Computed values

[derived from harmonic phonons (r²SCAN+U, with PBEsol+U's Born charges)] monoclinic CrAlLi6O4F4 (P2/m): harmonic volumetric heat capacity at 298 K (r2SCAN+U) = 3.81 MJ/(m³·K)
[derived from harmonic phonons (r²SCAN+U, with PBE+U's Born charges)] calcite-type cobalt(II) carbonate: harmonic volumetric heat capacity at 298 K (r2SCAN+U) = 2.71 MJ/(m³·K)
[derived from harmonic phonons (r²SCAN+U, with PBEsol+U's Born charges)] monoclinic Mn3Ni2Li10O15 (C2/m): harmonic volumetric heat capacity at 298 K (r2SCAN+U) = 3.63 MJ/(m³·K)
[derived from harmonic phonons (r²SCAN+U, with PBEsol+U's Born charges)] orthorhombic Fe2OF3 (Amm2): harmonic volumetric heat capacity at 298 K (r2SCAN+U) = 2.96 MJ/(m³·K)
[derived from harmonic phonons (r²SCAN+U, with PBEsol+U's Born charges)] trigonal MoLi3F6 (P-3c1): harmonic volumetric heat capacity at 298 K (r2SCAN+U) = 3.21 MJ/(m³·K)
[derived from harmonic phonons (r²SCAN+U, with PBEsol+U's Born charges)] monoclinic Mn2Li7O6F3 (C2/m): harmonic volumetric heat capacity at 298 K (r2SCAN+U) = 3.78 MJ/(m³·K)
[r²SCAN+U] trigonal V2UO6 (P-31m): harmonic volumetric heat capacity at 298 K (r2SCAN+U) = 2.90 MJ/(m³·K)
[derived from harmonic phonons (r²SCAN+U, with PBE+U's Born charges)] perovskite KNiF3 (Pm-3m): harmonic volumetric heat capacity at 298 K (r2SCAN+U) = 2.82 MJ/(m³·K)
[derived from harmonic phonons (r²SCAN+U, with PBEsol+U's Born charges)] trigonal CoLi3F5 (P3): harmonic volumetric heat capacity at 298 K (r2SCAN+U) = 3.66 MJ/(m³·K)